DFT results

- Li2TbTl in Fm-3m: r2SCAN (remark: 4f moments left out) magnetic moment 0.00 μB per atom
- B₅Ru₃ in P6̄m2, No. 187: r2SCAN magnetic moment 0.00 μB per atom
- Hf5AlPb2 in I4/mcm: r²SCAN+rVV10 magnetic moment 0.00 μB per atom
- InNbO₆Pb₂ in Cm, No. 8: HSE06 magnetic moment 0.00 μB per atom
- ClO₃Tl in R3m, No. 160: r2SCAN magnetic moment 0.00 μB per atom
- BiPoI in R-3m: r²SCAN+rVV10 magnetic moment 0.00 μB per atom
- AsCaHgSbSr in Cmc2₁, No. 36: r2SCAN magnetic moment 0.00 μB per atom
- Hf₄RaS₈ in R3m, No. 160: r2SCAN magnetic moment 0.00 μB per atom
- Bi₃ClO₄ in P4/mmm, No. 123: r²SCAN+rVV10 magnetic moment 0.00 μB per atom
- Ta4NiGa in P4/mcc: r2SCAN magnetic moment 0.00 μB per atom
- CuOSc₃ in R3̄c, No. 167: r²SCAN+rVV10 magnetic moment 0.00 μB per atom
- AlLi₆Si₂ in P6̄m2, No. 187: r2SCAN magnetic moment 0.00 μB per atom
- La₄Sb₈Sn₃ in Amm2, No. 38: r²SCAN+rVV10 magnetic moment 0.00 μB per atom
- Cu₃Ti₄ in P6/mmm, No. 191: r2SCAN magnetic moment 0.00 μB per atom
- CsWO3F in P1: r2SCAN magnetic moment 0.00 μB per atom
- Bi₂GaO₆Sc in R3, No. 146: r2SCAN magnetic moment 0.00 μB per atom
- TlI-type SSn: HSE06 magnetic moment 0.00 μB per atom
- Ge2As2Se3S2 in P-3m1: optB86b-vdW magnetic moment 0.00 μB per atom
- As₂CaLi₄ in P6₃/mmc, No. 194: r2SCAN magnetic moment 0.00 μB per atom
- ordered LiMg₀.₅Hg₀.₅ in Fm3̄m, No. 225: r2SCAN magnetic moment 0.00 μB per atom
- Al₂CoZr₆ in P6̄2m, No. 189: r2SCAN (remark: the magnetic order is undecided) magnetic moment 0.14 μB per atom
- HTc in Fm3̄m, No. 225: r2SCAN magnetic moment 0.00 μB per atom
- NiGaSi in F-43m: r2SCAN magnetic moment 0.00 μB per atom
- Mo₃P₄Zr in P6̄m2, No. 187: r2SCAN magnetic moment 0.00 μB per atom